Calculated properties

With DFT-PBEsol, we obtain for the (11-20) surface of Fe2Co (P-6m2) (3.6 Å film) (remark: doubtful: the cells may differ in a second way, such as a distortion that only some of them made, so their differences needn't come from the stated change) a vacuum work function of 4.11 eV. Calculations on MgPb3S2Se2 (R-3m) with AM05 yield a harmonic mean of the directional hole effective masses of 0.199 m_0. Calculations on Mn incorporated on the Cu sublattice (5-fold site) in Sr2AgCu3P4 (C222, #21) (1/9 substitution) with r²SCAN+rVV10 yield a substitution energy of -0.29 eV. With PET-OMAD-S (machine-learned potential), we obtain for Ti6Bi2N (P-3m1) a formation energy from the elements of -0.64 eV atom⁻¹. With DFT-r2SCAN, we obtain for Zr4PtGa (P4/mcc) a formation energy from the elements of -0.67 eV atom⁻¹. With DFT-PBEsol, we obtain for a (11-20) slab of FrK2H3 (P-3m1, #164) (t_film = 8.3 Å) a computed minimum vertical band gap of 2.316 eV. With DFT-PBEsol, we obtain for neutral antisite Si on the Ge sublattice (next to 1 C) in Ge3Si2C (P3m1, #156) (54-atom supercell, referenced to the pure elements) a ΔE_f of -0.45 eV. With DFT-PBEsol, we obtain for hexagonal MoSi2 a computed occupied-unoccupied gap of 0.036 eV.